Computed values

GaN/Si3N4 heterostructure formed on the polar surfaces of GaN, Si atom (bonded to 3 N at 1.73 to 1.80 Å; 1.7 Å from the defect's centre; 4.5 Å into the amorphous Si3N4 from the interface at the Ga face (0001) of GaN) at an N vacancy (charge 0; spin moment 1 μB; 3.4 Å into the amorphous Si3N4 from the interface at the Ga face (0001) of GaN) in a stack by PBEsol ΔSCF on HSE06 geometries (remark: atoms' shifts narrowly missed their lab check; one small model of the interface; the mean of any spin-split line; the frozen core made Si's shifts 12% too large in test molecules) → core-level Si 2p binding-energy shift (relative to the mean line inside the amorphous Si3N4 without the defect) -0.77 eV